First-principles data

When TlAgSe (space group P4/nmm, tetragonal) (on the lattice of KAgSe) is calculated with DFT-HSE06, the calculated Eg^dir is 1.471 eV.
We ran DFT-r2SCAN on Ca2AuP (space group Fm-3m, cubic) and found that its calculated Eg^dir is 0.749 eV.
We ran TASK on Ga3Al3TeSe2S3 (space group P31m, trigonal) (+2% biaxial strain in the (0001) plane, other dimensions held) and found that its calculated Eg^dir is 2.780 eV.
We ran DFT-PBEsol on K2PtSe2 (space group Immm, orthorhombic) (on the lattice of K2PtS2) and found that its calculated Eg^dir is 1.597 eV.